Calculated properties

PET-OMat-S+D3(BJ) (machine-learned potential) gives Zn5MgO6 (P3m1, no. 156) (biaxially strained by -1% in the (0001) plane) a volume of 12 Å³ per atom.